According to r²SCAN+rVV10, triclinic C<sub>14</sub>H<sub>15</sub>Cl<sub>2</sub>N<sub>3</sub>Zn [P-1, No. 2] has an energy above hull of 188 meV/atom, a cohesive energy of 4.77 eV/atom and a density of 1.61 g/cm³. At the DFT-r2SCAN level, orthorhombic Sr<sub>3</sub>Mn<sub>2</sub>N<sub>4</sub> [Pnna, No. 52] shows a shear modulus of 44.2 GPa, a Young's modulus of 114 GPa, a Poisson ratio of 0.29, a density of 5.08 g/cm³, a hydrostatic bulk modulus of 88.0 GPa and a universal anisotropy index of 0.68. According to r²SCAN+U, rhombohedral GaAl<sub>2</sub>VO<sub>6</sub> [R3, No. 146] has a mean Bader charge (Ga) of 2.00 e, a mean Bader charge (Al) of 2.59 e, a mean Bader charge (V) of 1.95 e and a mean Bader charge (O) of -1.52 e. Experiment gives Fe3Al (Fm-3m) a density of 6.72 g/cm³ (DO3, listed for Cr-containing Fe3Al (about 5% Cr, minor Mo, Nb, Zr, B)). According to DFT-r2SCAN, cubic Fe<sub>3</sub>Al [Fm-3m, No. 225] has a density of 6.67 g/cm³. According to DFT-r2SCAN, MnKO4 [Pnma, orthorhombic] has a field gradient Vzz (K) of 1.29 ×10²¹ V/m², a field gradient's asymmetry (K) of 0.56, a quadrupole coupling size (K) of 1.88 MHz, a highest NQR line (K) of 0.990 MHz, a field gradient Vzz (Mn) of -0.34 ×10²¹ V/m² and a field gradient's asymmetry (Mn) of 0.05. At the DFT-r2SCAN level, rhombohedral YOF [R-3m] shows an electron density of states mass of 5.3 m_e, an effective density of conduction states at 300 K of 3e+20 per cm³, a distance to the next conduction band of 1.51 eV, a hole mass of 2.9 m_e, a hole density of states mass of 8.7 m_e and an effective density of valence states at 300 K of 6.4e+20 per cm³. At the DFT-r2SCAN level, monoclinic RbBeUS<sub>4</sub> [P2<sub>1</sub>/m, No. 11] shows an electron mass (along a) of 0.89 m_e and an electron mass (along b) of 16 m_e. At the r²SCAN+rVV10 shifted to the HSE06 gap level, Rb5KI6 [C2/m] shows a refractive index at long wavelengths of 1.70, an electronic permittivity of 2.90, a refractive index at 589 nm of 1.74, a birefringence at long wavelengths of 0.000, a birefringence at 589 nm of 0.000 and a Abbe number of 27. At the DFT-r2SCAN level, HfTiGa2 [I41md] shows a quadrupole coupling size (Ti) of 9.74 MHz and a highest NQR line (Ti) of 2.05 MHz. According to DFT-r2SCAN, hexagonal Pd<sub>6</sub>GaSb<sub>2</sub> [P-62m, No. 189] has a colour CIELAB (L*) of 82, a colour CIELAB (a*) of -3, a colour CIELAB (b*) of 7 and a colour CIELAB (C*) of 7. According to DFT-r2SCAN, tetragonal ordered Mg<sub>0.5</sub>Zn<sub>0.5</sub>In [P4/mmm, No. 123] has a quadrupole coupling size (Zn) of 1.37 MHz, a highest NQR line (Zn) of 0.412 MHz, a field gradient Vzz (In) of 3.49 ×10²¹ V/m², a field gradient's asymmetry (In) of 0.38, a quadrupole coupling size (In) of 65.2 MHz and a highest NQR line (In) of 10.7 MHz. According to DFT-r2SCAN, monoclinic Sc<sub>2</sub>Pt<sub>2</sub>GaGe<sub>3</sub> [Cm, No. 8] has an absorption of a small sphere in water (400 to 700 nm) of 12 μm²/μm³ and an absorption of a small sphere in water (700 to 1350 nm) of 4.8 μm²/μm³.